Calculated properties

Q: What does r2SCAN+rVV10 give for the reaction Mg* + 2 F* + Sn(acac)2(g) → Mg vacancy + MgF(acac)(g) + SnF(acac)(g) at a top Mg atom (originally bonded to 5 F) on MgF₂ surface with (110) orientation (1.58 nm² supercell) (remark: this method missed its lab check on which materials etch)?
A: The overall reaction energy per atom removed is 5.10 eV.

Task: estimate the ωB97M-V//r2SCAN+rVV10 result for the etch reaction LaF3(s) + 2 HCl(g) → LaFCl2(g) + 2 HF(g) of bulk solid phase of LaF₃ (P-3c1) (remark: only r2SCAN+rVV10 has a lab check's verdict).
Answer: overall reaction energy per atom removed 4.77 eV

Task: estimate the rev-vdW-DF2//r2SCAN+rVV10 result for the reaction Hf* + 4 F* + HI(g) → Hf vacancy + HfF3I(g) + HF(g) at a top Hf atom (originally bonded to already come out onto the surface, 6.3 Å from its site, and has 6 F) on fluorinated m-HfO₂(1̄11), F areal density 18.3 × 10¹⁴ cm⁻² (rebuilt surface, 1.31 nm² simulation cell) (remark: r2SCAN+rVV10 missed its lab check on which materials etch; the surface has many rebuilt forms, and lower ones may exist; the surface is metastable, as it has a lower form).
Answer: overall reaction energy per atom removed 2.61 eV

Task: estimate the RPBE//r2SCAN+rVV10 result for the reaction Ni* + 2 Cl* + CH3OH(g) → Ni vacancy + NiCl(OCH3)(g) + HCl(g) at a top Ni atom (originally bonded to 5 Cl) on NiCl₂ surface with (101̄4) orientation (1.44 nm² supercell) (remark: r2SCAN+rVV10 missed its lab check on which materials etch).
Answer: overall reaction energy per atom removed 1.90 eV

Q: What does RPBE//r2SCAN+rVV10 give for the reaction Y* + 3 F* + NH3(g) → Y vacancy + YF3(NH3)(g) at a top Y atom (originally bonded to 8 F) on YF₃ surface with (010) orientation (1.66 nm² supercell) (remark: not checked against measurements)?
A: The overall reaction energy per atom removed is 2.39 eV.

Q: What does RPBE//r2SCAN+rVV10 give for the reaction Ga* + 3 F* + Hhfac(g) → Ga vacancy + GaF2(hfac)(g) + HF(g) at a top Ga atom (originally bonded to 6 F) on six-coordinated surface site of GaF₃(011̄2) (2.01 nm² supercell) (remark: r2SCAN+rVV10 missed its lab check on which materials etch)?
A: The overall reaction energy per atom removed is 1.56 eV.

Q: What does RPBE//r2SCAN+rVV10 give for the reaction Hf* + 4 F* + 2 SiBr4(g) → Hf vacancy + HfF2Br2(g) + 2 SiFBr3(g) at a top Hf atom (originally bonded to 6 F) on HfF₄ surface with (100) orientation (1.52 nm² supercell) (remark: r2SCAN+rVV10 missed its lab check on which materials etch)?
A: The overall reaction energy per atom removed is 0.34 eV.

Task: estimate the RPBE//r2SCAN+rVV10 result for the reaction Zr* + 4 F* + 3 HNMe2(g) → Zr vacancy + ZrF(NMe2)3(g) + 3 HF(g) at a top Zr atom (originally bonded to already come out onto the surface, 6.4 Å from its site, and has 6 F) on fluorinated monoclinic ZrO2(-111), with 18.0 F per nm² (in a rebuilt form of the surface, 1.33 nm² cell) (remark: r2SCAN+rVV10 missed its lab check on which materials etch; the surface has many rebuilt forms, and lower ones may exist; the surface is metastable, as it has a lower form).
Answer: overall reaction energy per atom removed 4.74 eV

Q: What does r2SCAN+rVV10 give for the etch reaction ScF3(s) + 2 CH3OH(g) → ScF(OCH3)2(g) + 2 HF(g) of bulk ScF3 (Pm-3m)?
A: The overall reaction energy per atom removed is 4.80 eV.

Q: What does r2SCAN+rVV10 give for the reaction Al* + 3 F* + HCOOH(g) → Al vacancy + AlF2(HCOO)(g) + HF(g) at a top Al atom (originally bonded to 5 F) on non-crystalline AlF₃ (1.39 nm² supercell) (remark: this method missed its lab check on which materials etch; one site of one small amorphous model)?
A: The overall reaction energy per atom removed is 4.04 eV.

Task: estimate the HSE06-D3(BJ)//r2SCAN+rVV10 result for the reaction Sn* + 4 F* + 3 Al(CH3)3(g) → Sn vacancy + SnF(CH3)3(g) + 3 AlF(CH3)2(g) at a top Sn atom (originally bonded to 6 F) on SnF₄ surface with (001) orientation (1.65 nm² supercell) (remark: r2SCAN+rVV10 missed its lab check on which materials etch).
Answer: overall reaction energy per atom removed -0.39 eV

Task: estimate the rev-vdW-DF2//r2SCAN+rVV10 result for the reaction In* + 3 F* + CH3OH(g) → In vacancy + InF2(OCH3)(g) + HF(g) at a top In atom (originally bonded to 3 O and 3 F) on fluorinated bixbyite In2O3(111), with 3.4 F per nm² (1.78 nm² cell) (remark: r2SCAN+rVV10 missed its lab check on which materials etch).
Answer: overall reaction energy per atom removed 5.77 eV

Task: estimate the RPBE//r2SCAN+rVV10 result for the reaction Zr* + 4 F* + 3 HCl(g) → Zr vacancy + ZrFCl3(g) + 3 HF(g) at a top Zr atom (originally bonded to 6 F) on β-ZrF4(-111) (1.80 nm² cell) (remark: r2SCAN+rVV10 missed its lab check on which materials etch).
Answer: overall reaction energy per atom removed 1.25 eV

Task: estimate the r2SCAN+rVV10 result for the etch reaction Cu(s) + 2 HCl(g) + TMEDA(g) → CuCl2(TMEDA)(g) + H2(g) (TMEDA = tetramethylethylenediamine) of Cu bulk (Fm-3m).
Answer: overall reaction energy per atom removed -0.52 eV

Q: What does rev-vdW-DF2//r2SCAN+rVV10 give for the reaction Al* + 3 F* + HNMe2(g) → Al vacancy + AlF2(NMe2)(g) + HF(g) at a top Al atom (originally bonded to 3 O and 3 F) on fluorinated α-Al2O3(0001), with 15.3 F per nm² (1.37 nm² cell) (remark: r2SCAN+rVV10 missed its lab check on which materials etch)?
A: The overall reaction energy per atom removed is 4.85 eV.

Task: estimate the HSE06-D3(BJ)//r2SCAN+rVV10 result for the reaction Zn* + 2 F* + 2 Hhfac(g) → Zn vacancy + Zn(hfac)2(g) + 2 HF(g) at a top Zn atom (originally bonded to 5 F) on ZnF₂ surface with (110) orientation (1.65 nm² supercell) (remark: r2SCAN+rVV10 missed its lab check on which materials etch; a structure isn't fully relaxed).
Answer: overall reaction energy per atom removed 2.28 eV

Q: What does RPBE//r2SCAN+rVV10 give for the reaction Sn* + 4 F* + 2 SiH4(g) → Sn vacancy + SnH2F2(g) + 2 SiH3F(g) at a top Sn atom (originally bonded to 5 O and 1 F) on fluorinated rutile SnO2(110), with 9.3 F per nm² (1.29 nm² cell) (remark: r2SCAN+rVV10 missed its lab check on which materials etch; sensitive to the slab's thickness)?
A: The overall reaction energy per atom removed is 1.09 eV.

Q: What does ωB97M-V//r2SCAN+rVV10 give for the reaction Co* + 2 Cl* + 2 HBr(g) → Co vacancy + CoBr2(g) + 2 HCl(g) at a top Co atom (originally bonded to 5 Cl) on CoCl2(10-14) (1.49 nm² cell) (remark: r2SCAN+rVV10 missed its lab check on which materials etch)?
A: The overall reaction energy per atom removed is 2.85 eV.

Q: What does rev-vdW-DF2//r2SCAN+rVV10 give for the reaction Hf* + 4 F* + H2(g) → Hf vacancy + HfHF3(g) + HF(g) at a top Hf atom (originally bonded to 6 F) on HfF₄ surface with (100) orientation (1.52 nm² supercell) (remark: r2SCAN+rVV10 missed its lab check on which materials etch)?
A: The overall reaction energy per atom removed is 4.77 eV.

Task: estimate the r2SCAN+rVV10 result for the etch reaction CuCl2(s) + C2H6(g) → CuCl(C2H5)(g) + HCl(g) of bulk solid phase of CuCl₂ (C2/m).
Answer: overall reaction energy per atom removed 3.39 eV

Q: What does r2SCAN+rVV10 give for the reaction Al* + 3 F* + 3 HCOOH(g) → Al vacancy + Al(HCOO)3(g) + 3 HF(g) at a top Al atom (originally bonded to 4 F and 2 O) on non-crystalline AlOF (rebuilt surface, 1.39 nm² simulation cell) (remark: this method missed its lab check on which materials etch; one site of one small amorphous model)?
A: The overall reaction energy per atom removed is 5.38 eV.

Task: estimate the ωB97M-V//r2SCAN+rVV10 result for the reaction Zn* + 2 HCl(g) + 2 NH3(g) → Zn vacancy holding 2 H + ZnCl2(NH3)2(g) at a top Zn atom (originally bonded to 3 O) on clean wurtzite ZnO(101̄0) surface (1.34 nm² supercell) (remark: not checked against measurements).
Answer: overall reaction energy per atom removed -2.99 eV

Task: estimate the rev-vdW-DF2//r2SCAN+rVV10 result for the reaction In* + 3 F* + Hacac(g) → In vacancy + InF2(acac)(g) + HF(g) at a top In atom (originally bonded to 6 F) on InF₃ surface with (011̄2) orientation (1.17 nm² supercell) (remark: r2SCAN+rVV10 missed its lab check on which materials etch).
Answer: overall reaction energy per atom removed 3.51 eV

Task: estimate the RPBE//r2SCAN+rVV10 result for the reaction Ga* + 3 F* + 2 HI(g) → Ga vacancy + GaFI2(g) + 2 HF(g) at a top Ga atom (originally bonded to 3 F and 2 O) on F-terminated β-Ga₂O₃(010) (11.6 F/nm²) (1.37 nm² supercell) (remark: r2SCAN+rVV10 missed its lab check on which materials etch; the surface is metastable, as it has a lower form).
Answer: overall reaction energy per atom removed 1.02 eV

Q: What does RPBE//r2SCAN+rVV10 give for the reaction Co* + Htfac(g) → Co(tfac)(g) + 0.5 H2(g) (tfac = trifluoroacetylacetonate) at the added Co atom (originally bonded to 3 Co) on Co(0001) with an adatom (1.31 nm² cell) (remark: not checked against measurements)?
A: The overall reaction energy per atom removed is 1.73 eV.